CsF5MgSr (P4/nmm), (101) surface plane / r2SCAN+rVV10 / valence band maximum below the vacuum level: 7.2 eV
Cr2TiO8 (P-3m1), (0001) surface / r2SCAN+U+rVV10 / ionization potential (semilocal DFT): 8.78 eV / depth of the conduction band minimum below the vacuum level in semilocal DFT: 6.86 eV
Y11Ta4TcO28 (P1) / DFT (r2SCAN) / density: 6.44 g cm⁻³ / energy above the convex hull of competing phases: 39 meV per atom / atomization energy per atom: 7.25 eV/atom
GaMgRh2 (Fm-3m), (210) surface plane / DFT (r2SCAN) / work function φ: 4.0 eV
GeSiS3 (P21/c) / DFT (r2SCAN) / magnetization M: 0.0 μ_B/atom
In5IrY3 (P-62m), point defect Va_In (q = 0) / DFT (r2SCAN) / net moment change per monovacancy (ΔM_vac): 0.00 Bohr magnetons
C2TeY2 (Cmcm), (112) surface plane / r2SCAN+rVV10 / work function φ: 2.6 eV
BN3Zn3 (P6_3/m) / DD-r2SCANH with spin-orbit coupling / energy by which the lowest direct gap exceeds the band gap with the DD-r2SCANH functional: 0.65 eV
Zr6Ni7Sn6 (P-4m2) / DFT (r2SCAN) / E_form: -0.7 eV/atom
SbSn4Te2 (R-3m), (0001) surface plane / DFT (r2SCAN) / work function φ: 5.2 eV
NaCl-type tin telluride / r2SCAN+rVV10 / bulk modulus B0: 47 GPa; vs experiment: bulk modulus = 42 GPa (NaCl type, mean cation polyhedral modulus, equals crystal's by symmetry)
CaO3 (Aea2) / DFT (r2SCAN) / shear modulus: 29 GPa / Young modulus: 78 GPa
NbO5W (C2/c) / r2SCAN+U / volume: 12 Å^3/atom
As2O5V (C2/c) / r2SCAN+U / calculated smallest direct gap: 2.87 eV / calculated fundamental gap including spin–orbit effects: 2.74 eV
Ni2GaSi (P21/m), (001) surface, no spin / DFT (PBEsol) / work function φ: 4.2 eV
C4Hf2KO2Ti3 (P-3m1) / DFT (r2SCAN) / magnetization M: 0.0 μ_B/atom
MgBe2N2 (P63/mmc) / DFT (r2SCAN) / calculated smallest direct gap: 4.10 eV
TaNi (P4/nmm), compare: mixture / DFT (LDA) / calculated Kohn–Sham gap in the local-density approximation (LDA): 0.00 eV
Ca2Li2Sn2Te5 (P-3m1) / DFT (r2SCAN) / high-frequency dielectric constant ε∞ (r2SCAN): 9.30
Fe2Ir4MgSc (P4/mmm), (112) surface plane / DFT (r2SCAN) / surface energy σ: 2.2 J/m2
C2Hf3Pt2 (R-3m), (0001) surface plane / the study of adsorption in HSE06+D4 (starting from r2SCAN's structures) / energy of adsorption of hydrogen from D4-corrected HSE06: -0.45 eV
InNi3S2Sn (C2/m) / DFT (r2SCAN) / calculated band gap: 0.0 eV
N8Na8SrW2Zn (C2), (001) surface plane / DFT (r2SCAN) / surface energy σ: 0.9 J/m2
tetragonal BiOBr (P4/nmm), (001) surface / r2SCAN+rVV10 / ionization potential (semilocal DFT): 7.44 eV / depth of the conduction band minimum below the vacuum level in semilocal DFT: 4.90 eV; vs experiment: BiOBr (P4/nmm): ionisation energy = 5.94 eV (as-prepared powder, UPS)
GeMn2O6 (Cmmm), (100) surface plane / PET-MAD, on structures that it relaxed and DFT didn't (remark: on (100), with the saddle 0.80 eV below the gas) / Ea(H2O(g) dissociative adsorption, MLIP//MLIP): 0.00 eV
Hg8Te9Zn (C2) / DD-RSH-CAM with spin-orbit coupling / calculated band gap: 0.9 eV
Fe5O21Sr9W (Cm) / r2SCAN+U (remark: the magnetic order is undecided) / largest atomic magnetic moment: 3.85 Bohr magnetons / magnetization: 0.00 T / magnitude of the spin polarization at the Fermi level: 0.00 % / energy gain of the FM state over the most stable alternative spin configuration: -37 meV per magnetic atom
NaY2F7 (R-3m) / r2SCAN+U, at the ground state's structure / predicted Ce³⁺ 5d level position below the host CBM: 1.46 eV
ZnTe (F-43m) / DFT (r2SCAN) / E_form: -0.6 eV/atom; vs experiment: formation enthalpy = -28.1 kcal/mol (298 K)
Ca3Sn2O7 (Pnma), (010) surface / DFT (r2SCAN) / valence band maximum below the vacuum level: 4.9 eV
boron nitride (BN) (Fmm2) / r2SCAN+rVV10 / E_form: -1.4 eV/atom; vs experiment: BN (hexagonal (graphite-like), P63/mmc): formation enthalpy = -254 kJ/mol
O6Pt3Sr (Cmmm) / DFT (r2SCAN) / calculated band gap: 0.1 eV